RuLiO3 (R-3c), Ca incorporated on the Li sublattice (Ca_Li), substituted fraction x = 1/8 / HSEsol+SOC (remark: doubtful: a missing or small moment may come from starting with too little spin, or none) / density of electronic states g(E) within roughly 0.4 eV on either side of the Fermi level: 0.269 states/eV per atom
ytterbium(II) bromide (Pnnm), (110) face, film 9.3 angstroms in thickness / HSE06 / specific surface energy: 0.18 J m⁻²
AuSrP (P-6m2) / PBEsol / minimum optical phonon frequency ω_min at the Γ point (imaginary modes negative): 48.32 1/cm
AlHf2Ge4 (P-4m2) / PBEsol / density of electronic states g(E) within roughly 0.4 eV on either side of the Fermi level: 0.257 states/eV per atom
Zr2N2S (P-3m1), P incorporated on the N sublattice (P_N), substituted fraction x = 1/12 / r²SCAN / unit cell dimension a: 3.675 Å / lattice parameter c: 6.485 Å / mean dopant-site bond length (CN = 4): 2.437 Å / change in cell volume per atom: 3.875 %
Mo2ReW2S6Se4 (Cm) / vdW-DF3-opt1 / theoretical band gap E_g: 0.00 eV
Ag2YLa (Fm-3m), (110) face, film 13.0 angstroms in thickness / SOGGA / theoretical band gap E_g: 0.00 eV
CaSrSi (F-43m) / MACE-MPA-0 (machine-learned potential) (remark: without LO-TO splitting) / maximum zone-center phonon frequency (no LO-TO splitting): 203 1/cm
FrK2As (Fm-3m), (110) surface, 11.7 Å film / mBEEF / electron affinity (EA): 2.10 eV
ytterbium trifluoride (Pnma), (010) face, film 10.1 angstroms in thickness / r²SCAN / specific surface energy: 0.61 J m⁻²
Pd2BiTe3 (P-3m1), I substituting for Te, 1 in 18 / TM / density of electronic states g(E) within roughly 0.4 eV on either side of the Fermi level: 0.504 states/eV per atom
Pb5Sn2Se7 (C2/m), (010) surface, 13.4 Å film / HISS / IP: 4.65 eV
GeTiTe3 (R-3), sheet, 1 layer / rVV10+SOC / density of electronic states g(E) within roughly 0.2 eV on either side of the Fermi level: 0.641 states/eV per atom / largest single-site spin moment (m_max): 0.310 Bohr magnetons / maximum magnitude of the site-projected orbital moment: 0.016 Bohr magnetons
MoCoNi2 (I4/mmm), neutral Co vacancy, 36-atom cell / PBEsol / density of electronic states g(E) within roughly 0.4 eV on either side of the Fermi level: 1.021 states/eV per atom
Li2TlCl3, (010) film, about 8 Å thick (on the ordered crystal's own axes), with Cs for the outermost Tl / HISS+SOC / theoretical lowest direct bandgap: 5.506 eV
SnPd7Ge2 (Fmmm), Pt incorporated on the Pd sublattice (Pt_Pd) (11-fold site), substituted fraction x = 1/21 / r²SCAN / density of electronic states g(E) within roughly 0.4 eV on either side of the Fermi level: 0.319 states/eV per atom
Sn3Au3CuIn2 (P3m1) / r2SCAN+SOC / density of electronic states g(E) within roughly 0.4 eV on either side of the Fermi level: 0.333 states/eV per atom
Au7Ag2 (P-31m), (10-10) surface, 8.6 Å film / PBEsol / specific surface energy: 1.19 J m⁻²
Ir2Ti2Mg (P4/mbm), (100) face, film 11.1 angstroms in thickness / r²SCAN / specific surface energy: 2.28 J m⁻²
ScY2Ge2 (P4/mbm), (101) face, film 9.1 angstroms in thickness / r²SCAN / density of electronic states g(E) within roughly 0.2 eV on either side of the Fermi level: 0.722 states/eV per atom
ordered Ta0.5Nb0.5FeB (Amm2) / v2-sregTM / density of electronic states g(E) within roughly 0.4 eV on either side of the Fermi level: 0.382 states/eV per atom / spin polarization around the Fermi energy: -8.53 % / largest single-site spin moment (m_max): 2.280 Bohr magnetons
Mn2Fe5Al (I4/mmm), (100) surface, 9.7 Å film / HSE06 (remark: doubtful: the run may have ended in a false, metastable or unconverged electronic or spin state) / E_vac − E_F: 4.44 eV
Ti4GeN2 (Cmcm), Pb incorporated on the Ti sublattice (Pb_Ti) (14-fold site), substituted fraction x = 1/24 / BEEF-vdW (remark: doubtful: it includes the strain energy of another functional's geometry) / substitutional energy: 4.94 eV
Ti8Pb3SiN4 (R-3m) / HISS / theoretical band gap E_g: 0.00 eV
BaAl4S7 (Pmn21), As substituting for S (site 3 of 4), 1 in 14 / HSE06 / unit cell dimension a: 14.95 Å / b-axis length: 6.284 Å / lattice parameter c: 5.960 Å / mean dopant-site bond length (CN = 2): 2.411 Å / change in cell volume per atom: 0.849 %
silver aluminum oxide, (100) thin film, ca. 11 Å thick, outermost silver exchanged for gold / MS0 / IP: 6.06 eV
Pb7S6Se (R-3) / HSE06 / theoretical widest DOS gap near the Fermi level E_F: 0.873 eV / theoretical energy separation between the highest filled and lowest empty states: 0.873 eV
Pb4GeTe5 (I4) / vdW-DF2 (remark: doubtful: it includes the strain energy of another functional's geometry) / formation enthalpy: -0.31 eV atom⁻¹
La3Y5S8 (R-3m) / HSE06 / density of electronic states g(E) within roughly 0.4 eV on either side of the Fermi level: 0.418 states/eV per atom
In3Y2La (P4/mmm), (110) face, film 5.3 angstroms in thickness / PBEsol / specific surface energy: 0.98 J m⁻²
WFe3 (Pm-3m) / PBEsol / total magnetic moment per atom: 0.43 μB per atom
Sn6AuCo (R-3), Al incorporated on the Co sublattice (Al_Co), substituted fraction x = 1/4 / r²SCAN / unit cell dimension a: 6.486 Å / lattice parameter c: 16.11 Å / mean dopant-site bond length (CN = 6): 2.783 Å / change in cell volume per atom: 2.138 %